Relaxed structures from a DFT study of interstitial Be at the Sb core of the 30° Shockley partial in GaSb (F-43m)

They can include metastable forms and reference structures, such as a clean host or a free molecule. Learned potentials proposed many of the starting structures, and made any amorphous part.

The defect in the dipole's cell (BeGa288Sb288, charge +2), relaxed in r2SCAN:
577
Lattice="23.1983 -21.2788 1.0439 21.9976 21.2788 -0.9209 0 0 17.3492" pbc="T T T"
Sb 13.514 10.175 -0.391
Ga 16.038 11.049 -0.253
Ga 31.075 11.065 -0.313
Sb 18.602 6.638 -0.201
Sb 26.128 6.624 -0.168
Ga 21.113 7.512 -0.168
Ga 28.624 7.503 -0.224
Sb 21.085 10.17 -0.183
Sb 28.591 10.156 -0.231
Ga 23.592 11.05 -0.179
Sb 16.069 13.715 -0.223
Ga 18.59 14.593 -0.152
Ga 26.098 14.6 -0.173
Sb 23.707 3.085 -0.079
Ga 18.671 3.982 -0.127
Ga 26.202 3.97 -0.106
Sb 23.597 13.71 -0.141
Sb 18.66 17.254 -0.06
Sb 26.137 17.259 -0.093
Ga 21.182 18.153 -0.037
Ga 16.452 0.445 0.064
Ga 23.829 0.43 0.053
Sb 14.01 -0.494 0.171
Ga 14.036 -3.153 0.317
Ga 29.069 -3.098 0.266
Sb 31.694 -7.502 0.434
Sb 34.228 -3.88 0.434
Ga 11.607 -6.821 0.506
Ga 34.211 -6.566 0.535
Sb 11.622 -4.207 0.519
Sb 9.077 -7.582 0.64
Ga 6.617 -3.071 0.76
Sb 6.737 -0.393 0.788
Ga 36.773 -3.041 0.927
Ga 4.279 0.461 1.029
Sb 44.598 -0.458 1.18
Ga 42.121 0.446 1.251
Sb 4.574 3.11 1.296
Sb 36.937 -0.396 1.414
Ga 7.136 3.957 1.351
Sb 7.193 6.628 1.456
Ga 37.318 4.055 1.623
Sb 37.357 6.693 1.664
Ga 9.72 7.498 1.684
Sb 12.351 3.042 1.817
Sb 34.834 3.215 1.829
Ga 32.363 7.563 1.801
Sb 32.341 10.202 1.827
Ga 12.256 11.094 1.75
Ga 14.857 3.973 1.947
Sb 14.808 6.633 1.859
Sb 29.888 6.634 1.935
Sb 17.309 10.175 1.929
Ga 27.339 11.038 1.945
Ga 29.95 3.978 2.006
Sb 22.371 6.626 2.011
Ga 17.325 7.515 1.952
Ga 24.873 7.504 2.001
Sb 24.84 10.16 1.987
Ga 19.823 11.052 1.982
Sb 19.84 13.713 2.021
Sb 27.33 13.691 1.978
Ga 22.35 14.597 2.036
Sb 10.356 -0.676 2.075
Sb 32.523 -0.439 2.131
Sb 19.94 3.091 2.067
Sb 27.464 3.087 2.065
Ga 22.442 3.97 2.077
Sb 22.406 17.256 2.128
Ga 24.914 18.152 2.1
Sb 25.131 -0.454 2.212
Ga 20.094 0.44 2.244
Ga 27.625 0.433 2.169
Ga 22.768 -17.266 2.342
Sb 17.605 -0.45 2.293
Ga 12.728 0.439 2.278
Sb 20.266 -18.167 2.383
Sb 22.837 -14.61 2.432
Ga 25.348 -13.724 2.438
Ga 22.833 -6.642 2.442
Sb 22.771 -3.986 2.372
Ga 17.753 -3.104 2.401
Ga 25.275 -3.108 2.376
Ga 17.85 -13.708 2.498
Sb 17.855 -11.058 2.526
Sb 25.372 -11.066 2.473
Ga 20.354 -10.177 2.476
Ga 27.888 -10.187 2.518
Sb 20.331 -7.522 2.46
Sb 27.88 -7.527 2.494
Ga 15.315 -6.665 2.543
Sb 15.273 -4.011 2.493
Sb 30.354 -3.98 2.478
Ga 32.864 -3.056 2.531
Ga 30.395 -6.64 2.576
Ga 10.334 -3.269 2.635
Sb 32.942 -11.1 2.682
Ga 12.85 -10.221 2.664
Sb 12.833 -7.579 2.697
Sb 35.477 -7.504 2.737
Ga 34.811 0.703 2.668
Ga 7.821 -6.703 2.819
Sb 7.831 -4.058 2.873
Ga 38.008 -6.658 2.978
Ga 8.069 0.446 2.964
Sb 38.066 -3.995 3.07
Ga 40.612 -3.13 3.159
Sb 3.077 -0.46 3.197
Ga 0.599 0.453 3.273
Sb 40.888 -0.474 3.402
Ga 38.419 0.392 3.515
Sb 8.432 3.055 3.52
Sb 38.54 3.083 3.737
Ga 10.996 3.879 3.913
Sb 10.993 6.571 3.887
Ga 36.113 7.559 3.852
Sb 13.515 10.178 3.947
Ga 33.63 4.169 3.989
Sb 33.591 6.776 3.983
Ga 13.512 7.499 4.001
Ga 31.092 11.058 4.018
Sb 18.595 6.63 4.137
Ga 28.635 7.517 4.109
Sb 28.597 10.169 4.104
Ga 16.037 11.058 4.086
Sb 16.059 13.727 4.119
Sb 16.146 3.089 4.159
Sb 31.211 3.089 4.159
Ga 18.661 3.973 4.214
Ga 26.205 3.969 4.229
Sb 26.139 6.626 4.166
Ga 21.106 7.508 4.171
Sb 21.084 10.167 4.153
Ga 23.59 11.048 4.158
Sb 23.602 13.709 4.194
Ga 18.581 14.595 4.191
Ga 26.106 14.594 4.164
Sb 26.157 17.254 4.242
Ga 31.28 0.407 4.311
Sb 23.712 3.087 4.255
Sb 18.641 17.256 4.292
Ga 21.159 18.151 4.307
Sb 28.808 -0.456 4.392
Sb 21.39 -0.45 4.399
Ga 16.292 0.445 4.434
Ga 23.879 0.434 4.374
Sb 24.006 -18.162 4.504
Ga 26.527 -17.261 4.512
Ga 21.511 -3.104 4.532
Ga 19.021 -17.272 4.566
Sb 19.087 -14.614 4.65
Sb 26.6 -14.606 4.609
Ga 21.586 -13.724 4.607
Sb 21.603 -11.065 4.642
Ga 24.109 -10.183 4.638
Sb 24.091 -7.526 4.621
Ga 26.603 -6.651 4.647
Ga 19.078 -6.646 4.631
Sb 19.018 -3.991 4.567
Sb 26.545 -3.994 4.568
Ga 29.053 -3.101 4.609
Sb 13.792 -0.475 4.556
Ga 29.129 -13.74 4.663
Sb 29.163 -11.071 4.694
Ga 16.607 -10.183 4.707
Sb 16.584 -7.534 4.698
Ga 14.008 -3.125 4.654
Sb 14.12 -11.086 4.801
Ga 31.685 -10.181 4.822
Sb 31.699 -7.503 4.768
Sb 34.248 -3.883 4.767
Ga 11.548 -6.656 4.854
Ga 34.22 -6.569 4.867
Sb 11.524 -3.988 4.875
Sb 9.069 -7.571 4.971
Ga 6.667 -3.14 5.095
Ga 36.817 -3.084 5.244
Sb 6.903 -0.474 5.199
Ga 34.898 0.697 5.182
Ga 4.409 0.451 5.335
Sb 44.521 -0.458 5.541
Ga 42.039 0.447 5.633
Sb 4.592 3.11 5.624
Sb 37.184 -0.467 5.699
Ga 7.133 3.983 5.675
Sb 7.192 6.645 5.796
Ga 37.345 4.059 5.918
Sb 37.367 6.696 5.999
Ga 9.724 7.5 6.014
Sb 34.876 3.195 6.08
Ga 12.255 11.098 6.087
Sb 12.317 3.026 6.183
Sb 14.796 6.619 6.201
Ga 32.355 7.576 6.184
Sb 32.338 10.213 6.184
Ga 14.843 3.952 6.292
Ga 29.941 3.984 6.306
Sb 22.374 6.626 6.345
Sb 29.88 6.639 6.275
Ga 17.317 7.505 6.29
Ga 24.876 7.502 6.333
Sb 17.305 10.168 6.263
Sb 24.839 10.157 6.323
Ga 19.822 11.045 6.318
Ga 27.338 11.032 6.285
Sb 27.324 13.683 6.323
Sb 32.746 -0.383 6.413
Sb 19.945 3.092 6.4
Sb 27.457 3.088 6.406
Ga 22.446 3.97 6.412
Sb 19.842 13.706 6.354
Ga 22.352 14.593 6.369
Ga 24.915 18.154 6.425
Ga 20.121 0.441 6.542
Sb 22.41 17.253 6.454
Sb 17.64 -0.454 6.567
Sb 25.095 -0.457 6.579
Ga 27.575 0.433 6.552
Sb 20.249 -18.166 6.724
Ga 22.755 -17.265 6.68
Sb 22.768 -3.988 6.716
Ga 17.756 -3.108 6.725
Ga 25.271 -3.111 6.717
Sb 22.832 -14.608 6.77
Ga 17.858 -13.706 6.831
Ga 25.342 -13.716 6.775
Sb 25.374 -11.059 6.809
Ga 20.356 -10.176 6.817
Sb 20.329 -7.522 6.805
Sb 27.891 -7.521 6.827
Ga 22.831 -6.644 6.785
Sb 15.275 -4.009 6.81
Sb 30.378 -3.959 6.808
Ga 12.564 0.424 6.772
Sb 17.858 -11.056 6.868
Ga 27.893 -10.185 6.852
Ga 15.32 -6.664 6.868
Ga 30.409 -6.624 6.907
Ga 32.894 -3.019 6.852
Sb 32.944 -11.099 7.017
Ga 12.85 -10.224 6.969
Sb 12.838 -7.583 6.967
Sb 35.472 -7.501 7.079
Ga 10.306 -3.256 7.148
Ga 7.819 -6.725 7.166
Ga 38.001 -6.653 7.33
Sb 7.816 -4.085 7.253
Sb 38.047 -3.988 7.439
Ga 40.589 -3.116 7.511
Sb 3.098 -0.454 7.475
Ga 7.934 0.479 7.487
Ga 0.625 0.456 7.562
Sb 10.284 -0.663 7.756
Sb 40.775 -0.453 7.798
Sb 8.392 3.09 7.869
Ga 38.283 0.479 7.951
Sb 38.513 3.139 8.089
Sb 10.983 6.585 8.228
Ga 36.111 7.563 8.187
Ga 10.976 3.901 8.266
Ga 33.645 4.007 8.301
Sb 33.626 6.664 8.307
Ga 13.508 7.504 8.338
Sb 13.516 10.181 8.283
Sb 28.591 10.157 8.444
Ga 16.041 11.052 8.421
Ga 31.074 11.068 8.361
Sb 16.169 3.088 8.494
Sb 31.178 3.118 8.485
Ga 18.671 3.983 8.547
Sb 18.603 6.638 8.473
Sb 26.128 6.625 8.507
Ga 21.113 7.511 8.507
Ga 28.624 7.504 8.451
Sb 21.083 10.168 8.491
Ga 23.59 11.045 8.496
Sb 16.07 13.718 8.452
Sb 23.59 13.704 8.534
Ga 18.591 14.594 8.523
Ga 26.09 14.585 8.503
Ga 31.407 0.474 8.556
Sb 23.707 3.085 8.595
Ga 26.202 3.97 8.569
Sb 26.114 17.242 8.584
Sb 18.661 17.255 8.616
Ga 21.182 18.154 8.64
Sb 28.913 -0.447 8.69
Ga 23.828 0.43 8.729
Ga 16.454 0.45 8.741
Sb 24.004 -18.161 8.833
Ga 26.521 -17.26 8.833
Sb 14.008 -0.476 8.84
Sb 21.337 -0.45 8.751
Ga 19.019 -17.269 8.913
Sb 26.601 -14.604 8.939
Ga 21.585 -13.724 8.948
Sb 19.003 -3.987 8.907
Sb 26.558 -3.988 8.902
Ga 21.498 -3.104 8.871
Ga 29.069 -3.098 8.94
Sb 19.084 -14.611 8.99
Ga 29.126 -13.732 9
Sb 21.608 -11.066 8.98
Sb 29.16 -11.065 9.034
Ga 16.595 -10.185 9.045
Ga 24.114 -10.182 8.977
Sb 16.567 -7.531 9.038
Sb 24.1 -7.524 8.957
Ga 19.063 -6.644 8.971
Ga 26.613 -6.648 8.981
Ga 14.035 -3.14 8.987
Sb 14.097 -11.066 9.139
Sb 31.693 -7.501 9.106
Sb 34.228 -3.88 9.108
Ga 31.682 -10.178 9.156
Ga 11.608 -6.821 9.182
Ga 34.212 -6.566 9.208
Sb 11.625 -4.206 9.195
Sb 9.076 -7.577 9.314
Ga 6.602 -3.141 9.438
Ga 36.773 -3.041 9.601
Sb 6.634 -0.464 9.589
Ga 4.202 0.477 9.716
Sb 44.603 -0.458 9.86
Ga 42.125 0.445 9.928
Sb 4.543 3.119 9.968
Ga 7.082 4.002 9.998
Sb 36.939 -0.396 10.088
Sb 7.179 6.659 10.147
Ga 37.32 4.054 10.298
Sb 37.358 6.692 10.339
Ga 9.716 7.513 10.354
Ga 12.257 11.098 10.424
Sb 12.361 3.051 10.498
Sb 34.835 3.215 10.503
Sb 14.811 6.639 10.532
Ga 32.363 7.564 10.474
Sb 32.341 10.203 10.5
Ga 14.868 3.979 10.619
Sb 29.887 6.634 10.61
Ga 17.329 7.518 10.626
Sb 17.311 10.178 10.604
Ga 27.34 11.039 10.621
Sb 10.345 -0.654 10.693
Sb 19.94 3.092 10.74
Sb 27.464 3.087 10.74
Ga 29.95 3.978 10.68
Sb 22.372 6.626 10.685
Ga 24.873 7.504 10.676
Sb 24.841 10.16 10.662
Ga 19.825 11.053 10.657
Sb 19.841 13.714 10.697
Sb 27.331 13.692 10.654
Ga 22.351 14.597 10.713
Sb 32.523 -0.439 10.805
Ga 27.625 0.432 10.843
Ga 22.443 3.97 10.751
Sb 22.407 17.257 10.806
Ga 24.914 18.154 10.784
Sb 25.132 -0.455 10.887
Ga 20.091 0.441 10.921
Ga 22.766 -17.266 11.019
Sb 22.772 -3.987 11.047
Ga 25.276 -3.11 11.05
Sb 17.601 -0.449 10.971
Ga 12.722 0.445 10.955
Sb 20.265 -18.168 11.059
Sb 22.837 -14.61 11.107
Ga 25.347 -13.723 11.114
Sb 25.373 -11.065 11.149
Sb 20.332 -7.523 11.135
Ga 22.834 -6.643 11.117
Ga 17.753 -3.103 11.075
Ga 17.852 -13.709 11.173
Sb 17.857 -11.059 11.201
Ga 20.355 -10.178 11.151
Ga 27.889 -10.189 11.195
Sb 27.881 -7.529 11.169
Ga 15.313 -6.659 11.217
Ga 30.396 -6.641 11.25
Sb 15.27 -4.003 11.166
Sb 30.355 -3.981 11.152
Ga 32.865 -3.056 11.205
Ga 12.85 -10.219 11.34
Ga 10.333 -3.247 11.297
Ga 34.812 0.703 11.341
Sb 32.94 -11.089 11.354
Sb 12.833 -7.576 11.374
Sb 35.477 -7.501 11.412
Ga 7.824 -6.708 11.501
Sb 7.84 -4.061 11.559
Ga 38.009 -6.656 11.653
Sb 38.066 -3.993 11.746
Ga 8.051 0.439 11.679
Ga 40.612 -3.129 11.835
Sb 3.068 -0.457 11.904
Ga 0.591 0.455 11.965
Sb 40.89 -0.474 12.079
Ga 38.42 0.392 12.19
Sb 8.419 3.103 12.179
Sb 38.541 3.083 12.413
Ga 36.114 7.559 12.526
Ga 11.009 3.935 12.575
Sb 10.997 6.613 12.558
Sb 13.52 10.189 12.623
Ga 33.63 4.169 12.663
Sb 33.592 6.776 12.656
Ga 13.523 7.512 12.674
Ga 31.094 11.055 12.694
Sb 16.151 3.09 12.831
Sb 31.211 3.089 12.833
Sb 18.597 6.632 12.812
Sb 26.14 6.626 12.841
Ga 21.108 7.51 12.846
Ga 28.635 7.517 12.784
Sb 21.086 10.17 12.828
Sb 28.597 10.169 12.779
Ga 16.041 11.064 12.761
Ga 23.593 11.053 12.833
Sb 16.061 13.73 12.795
Ga 26.113 14.605 12.841
Sb 23.713 3.087 12.93
Ga 18.665 3.974 12.888
Ga 26.205 3.969 12.904
Sb 23.608 13.714 12.87
Ga 18.583 14.597 12.867
Sb 26.173 17.269 12.921
Ga 23.879 0.434 13.048
Ga 31.281 0.407 12.985
Sb 18.642 17.257 12.968
Ga 21.16 18.153 12.985
Sb 28.809 -0.456 13.066
Sb 21.391 -0.45 13.073
Ga 16.282 0.445 13.112
Sb 24 -18.16 13.185
Ga 19.022 -17.272 13.243
Ga 26.519 -17.257 13.198
Sb 19.018 -3.991 13.241
Sb 26.546 -3.995 13.242
Ga 21.511 -3.104 13.206
Sb 13.773 -0.466 13.241
Sb 19.087 -14.614 13.325
Sb 26.597 -14.602 13.288
Ga 21.586 -13.724 13.283
Sb 21.603 -11.065 13.318
Ga 24.11 -10.184 13.314
Sb 24.092 -7.526 13.296
Ga 26.604 -6.652 13.322
Ga 19.078 -6.646 13.305
Ga 14.004 -3.118 13.328
Ga 29.054 -3.102 13.284
Ga 29.123 -13.729 13.357
Sb 29.16 -11.063 13.378
Ga 16.607 -10.182 13.38
Sb 16.583 -7.532 13.37
Sb 31.699 -7.501 13.443
Sb 34.248 -3.882 13.442
Sb 14.12 -11.085 13.475
Ga 31.684 -10.177 13.5
Ga 11.544 -6.645 13.527
Ga 34.22 -6.568 13.543
Sb 11.517 -3.971 13.544
Sb 9.071 -7.575 13.65
Ga 6.692 -3.122 13.781
Ga 36.816 -3.084 13.919
Ga 34.898 0.697 13.855
Sb 6.953 -0.453 14.008
Ga 4.435 0.461 14.028
Sb 44.514 -0.457 14.228
Ga 9.615 1.147 14.227
Ga 42.033 0.449 14.313
Sb 4.603 3.118 14.299
Sb 37.183 -0.467 14.374
Ga 7.15 3.98 14.4
Sb 7.198 6.644 14.481
Ga 37.345 4.059 14.593
Sb 37.367 6.696 14.673
Ga 9.725 7.508 14.7
Sb 34.876 3.195 14.754
Ga 12.257 11.1 14.764
Sb 12.315 3.027 14.858
Sb 14.794 6.618 14.876
Sb 29.881 6.639 14.949
Ga 32.356 7.574 14.859
Sb 17.305 10.168 14.938
Sb 32.339 10.211 14.86
Ga 14.857 3.95 14.968
Ga 29.941 3.983 14.98
Sb 22.374 6.626 15.02
Ga 17.317 7.504 14.964
Ga 24.876 7.502 15.008
Sb 24.839 10.158 14.998
Ga 19.823 11.045 14.993
Ga 27.338 11.032 14.96
Sb 19.844 13.706 15.029
Sb 27.326 13.683 14.998
Ga 22.354 14.595 15.044
Sb 32.747 -0.383 15.088
Sb 19.946 3.092 15.075
Sb 27.457 3.088 15.081
Ga 22.447 3.97 15.087
Sb 22.417 17.255 15.129
Ga 24.922 18.163 15.102
Sb 17.638 -0.455 15.239
Ga 20.12 0.441 15.215
Ga 27.576 0.432 15.226
Sb 25.096 -0.457 15.252
Sb 20.249 -18.165 15.402
Ga 22.756 -17.263 15.362
Sb 22.831 -14.607 15.447
Sb 22.768 -3.988 15.39
Ga 17.754 -3.109 15.398
Ga 25.271 -3.11 15.391
Ga 17.858 -13.705 15.505
Ga 25.342 -13.716 15.456
Sb 17.858 -11.055 15.541
Sb 25.374 -11.058 15.487
Ga 20.356 -10.176 15.492
Ga 27.891 -10.179 15.534
Sb 20.329 -7.522 15.479
Sb 27.89 -7.517 15.504
Ga 15.32 -6.664 15.54
Ga 22.831 -6.644 15.459
Sb 15.272 -4.01 15.482
Sb 30.378 -3.958 15.483
Ga 32.894 -3.019 15.527
Ga 12.523 0.392 15.476
Ga 12.849 -10.221 15.641
Sb 12.836 -7.579 15.638
Ga 30.409 -6.624 15.584
Sb 32.944 -11.094 15.695
Sb 35.473 -7.5 15.755
Ga 7.82 -6.728 15.843
Ga 10.299 -3.256 15.824
Sb 7.814 -4.093 15.94
Ga 38.001 -6.652 16.005
Sb 38.046 -3.987 16.114
Ga 40.587 -3.116 16.186
Sb 3.108 -0.447 16.158
Be 7.998 0.424 16.197
Ga 0.632 0.459 16.24
Sb 10.203 -0.673 16.5
Sb 40.769 -0.452 16.474
Sb 8.398 2.934 16.537
Ga 38.278 0.481 16.626
Sb 38.511 3.14 16.764
Ga 10.935 3.881 16.935
Sb 10.98 6.571 16.904
Ga 36.111 7.565 16.86
Ga 33.645 4.007 16.975
Sb 33.627 6.664 16.982
Ga 13.503 7.495 17.015
Ga 31.408 0.475 17.231
Sb 16.168 3.084 17.175
Sb 31.178 3.118 17.16
Sb 21.338 -0.45 17.423
Sb 28.913 -0.447 17.364
Sb 24.015 -18.159 17.51
Ga 26.538 -17.265 17.519
Ga 21.497 -3.104 17.545
Ga 19.017 -17.268 17.588
Sb 26.605 -14.607 17.616
Ga 21.583 -13.723 17.624
Sb 24.1 -7.522 17.632
Ga 19.062 -6.644 17.645
Sb 19.002 -3.987 17.58
Sb 26.557 -3.986 17.577
Sb 19.082 -14.61 17.665
Ga 29.13 -13.732 17.682
Sb 21.606 -11.065 17.656
Sb 29.161 -11.066 17.712
Ga 16.595 -10.185 17.718
Ga 24.113 -10.181 17.653
Sb 16.566 -7.532 17.71
Ga 26.611 -6.645 17.657
Sb 14.096 -11.064 17.811
Ga 31.683 -10.179 17.836
